dilithium tetrachlorozincate (Li<sub>2</sub>ZnCl<sub>4</sub>) [I-42m] by G0W0@r²SCAN -> calculated minimum direct gap minus fundamental gap from G0W0, excluding exciton binding 0.00 eV